Task: estimate the r²SCAN on HSE06 geometries result for Mo at an interstitial site in baddeleyite-type hafnium oxide (charge +3, spin 1/2, about C1 symmetry, nucleus: O with 1 Mo at 2.04 Å and 4 Hf at 2.13 to 2.50 Å, 2.04 Å from the atom with the most spin) (remark: in a test radical the isotropic part was over 25% off the all-electron value).
Answer: a_iso(¹⁷O) -8.26 MHz and b(¹⁷O) in A∥ = a + 2b -6.14 MHz

Q: What does hybrid DFT (HSE06) give for a native O interstitial in ordered Hf0.5Zr0.5O2 [Pc, monoclinic] (polar orthorhombic phase, Hf and Zr in alternate (001) planes, charge +1, spin 1/2, about C1 symmetry, nucleus: O with 2 Hf at 2.06 to 2.16 Å and 1 Zr at 2.14 Å, 2.54 Å from the atom with the most spin) (remark: this charge is never the stable one)?
A: The a_iso(¹⁷O) is -8.62 MHz, the b(¹⁷O) in A∥ = a + 2b is -5.99 MHz, the eQV_zz/h at the ¹⁷O nucleus is 2.32 MHz, the η_EFG is 0.23, the spin density integrated over the atom's Voronoi cell is 0.034 electrons and the local s-channel spin population (PAW-sphere projection) is 0.001 electrons.

Task: estimate the DD-PBE0 on HSE06 geometries result for a Ti vacancy in rutile titanium dioxide (charge -1, spin 1/2, about C1 symmetry, nucleus: O with 1 O at 1.30 Å and 2 Ti at 2.14 to 2.37 Å, 1.3 Å from the atom with the most spin) (remark: this charge is never the stable one; the state is in doubt).
Answer: a_iso(¹⁷O) -28.7 MHz, b(¹⁷O) in A∥ = a + 2b -68.2 MHz, eQV_zz/h at the ¹⁷O nucleus -13.7 MHz and spin density integrated over the atom's Voronoi cell 0.391 electrons

Q: What does PBEsol on HSE06 geometries give for Si-site Nb in alpha-quartz silica [P3_221, trigonal] (charge -1, spin 1, about C2 symmetry, nucleus: O with 1 Si at 1.58 Å and 1 Nb at 2.02 Å, 2.02 Å from the atom with the most spin, mean of 2 alike)?
A: The a_iso(¹⁷O) is 2.49 MHz, the b(¹⁷O) in A∥ = a + 2b is 3.05 MHz, the eQV_zz/h at the ¹⁷O nucleus is -2.72 MHz and the spin density integrated over the atom's Voronoi cell is 0.114 electrons.

Task: estimate the hybrid DFT (HSE06) result for Ge on Al's site next to a vacancy of O in α-Al2O3 [R-3c] (charge -2, spin 1/2, about C1 symmetry, nucleus: O with 4 Al at 1.84 to 2.19 Å, 3.3 Å from the atom with the most spin).
Answer: a_iso(¹⁷O) -42.7 MHz, b(¹⁷O) in A∥ = a + 2b -4.47 MHz, eQV_zz/h at the ¹⁷O nucleus 2.28 MHz, η_EFG 0.44, spin density integrated over the atom's Voronoi cell 0.041 electrons and local s-channel spin population (PAW-sphere projection) 0.005 electrons

Task: estimate the r²SCAN on HSE06 geometries result for the N-vacancy pair (N_O–V_Zn) in IGZO [P2/m, monoclinic] (Ga and Zn ordered in rows, charge -2, spin 1/2, on the O site with 2 Ga and 2 Zn at a mean 2.03 Å, about Cs symmetry, nucleus: O with 1 Zn at 2.13 Å and 3 In at 2.14 Å, 2.9 Å from the atom with the most spin) (remark: in a test radical the isotropic part was over 25% off the all-electron value).
Answer: a_iso(¹⁷O) -6.53 MHz and b(¹⁷O) in A∥ = a + 2b -3.19 MHz

Task: estimate the r²SCAN on HSE06 geometries result for N on O's site next to a vacancy of Zn in wurtzite ZnO [P63mc] (charge 0, spin 1/2, about C1 symmetry, nucleus: O with 1 N at 1.37 Å and 2 Zn at 2.06 to 2.07 Å, part of the defect, 1.37 Å from the atom with the most spin) (remark: this charge is never the stable one; in a test radical the isotropic part was over 25% off the all-electron value).
Answer: a_iso(¹⁷O) -46.8 MHz and b(¹⁷O) in A∥ = a + 2b -39.3 MHz

Q: What does hybrid DFT (HSE06) give for Sn-site Al in rutile tin dioxide [P4_2/mnm, tetragonal] (charge +1, spin 1, about C1 symmetry, nucleus: O with 1 Al at 2.09 Å and 2 Sn at 2.21 to 2.23 Å, with the most spin, mean of 2 alike)?
A: The a_iso(¹⁷O) is -27.0 MHz, the b(¹⁷O) in A∥ = a + 2b is -65.2 MHz, the eQV_zz/h at the ¹⁷O nucleus is -13.3 MHz, the η_EFG is 0.09, the spin density integrated over the atom's Voronoi cell is 0.904 electrons and the local s-channel spin population (PAW-sphere projection) is 0.013 electrons.